Calculated properties

[r²SCAN+rVV10] Rb5AuO2Te (space group No. 123): electron density of states mass = 1.6 m_e, effective density of conduction states at 300 K = 5e+19 per cm³, distance to the next conduction band = 2.04 eV, hole mass = 3.0 m_e, hole density of states mass = 6.7 m_e, effective density of valence states at 300 K = 4.4e+20 per cm³
[r²SCAN with spin–orbit coupling] C13H12N4O4 (space group No. 4): valence spin splitting = 0.00 meV, conduction spin splitting = 0.00 meV
[r2SCAN] MoRhPd2 (space group No. 99): reflectance (450 nm) = 69 %, reflectance (550 nm) = 67 %, reflectance (633 nm) = 68 %, reflectance (650 nm) = 68 %
[r2SCAN] TmP5O14 (space group No. 15): mean Bader basin volume (Tm) = 11.8 Å³, mean Bader basin volume (P) = 2.9 Å³, mean Bader basin volume (O) = 16.0 Å³
[r²SCAN+U] Ag3Ni2RhO6 (space group No. 12): net moment = 0.17 μB/atom
[HSE06] FrNaHgF6 (space group P312): computed band gap = 2.56 eV
[r2SCAN] RbIrWO6 (space group Imma): net moment = 0.00 μB/atom
[r2SCAN] Ca2Ni4InAs3 (space group No. 115): elastic constant (C11) = 160 GPa, elastic constant (C12) = 57.2 GPa, elastic constant (C13) = 87.4 GPa, elastic constant (C33) = 158 GPa, elastic constant (C44) = 43.3 GPa, elastic constant (C66) = 41.5 GPa
[r2SCAN] Cr3Si-type Mo3Os: elastic constant (C11) = 537 GPa, elastic constant (C12) = 190 GPa, elastic constant (C44) = 104 GPa
[r2SCAN] CrFeB2 (space group No. 26): nearest neighbours (B–B) = 1.79 Å, nearest neighbours (Cr–B) = 2.16 Å, nearest neighbours (Fe–B) = 2.16 Å
[r2SCAN] TaV3C (space group No. 62): interband ε2 (3 eV) = 20, interband ε2 (5 eV) = 13
[r²SCAN+rVV10] ordered SnSe1.5S0.5 (space group No. 6), 119Sn Mössbauer spectrum: mean isomer shift against CaSnO3 or SnO2 = 1.30 mm/s
[r²SCAN+rVV10] La2PS (space group P4/mmm): reflectance (450 nm) = 25 %, reflectance (550 nm) = 22 %, reflectance (633 nm) = 18 %, reflectance (650 nm) = 17 %
[r2SCAN] YPt2Si2 (space group No. 139): states at the Fermi level = 0.54 per eV per atom
[r2SCAN] La4RuAl (space group No. 15): computed band gap = 0.00 eV
[r²SCAN+rVV10] Cu2ZnSnTe2Se2 (space group No. 5), 119Sn Mössbauer spectrum: isomer shift against CaSnO3 or SnO2 (Sn) = 2.01 mm/s, quadrupole splitting (Sn) = -0.22 mm/s, field gradient Vzz (Sn) = 2.31 ×10²¹ V/m², field gradient's asymmetry (Sn) = 0.96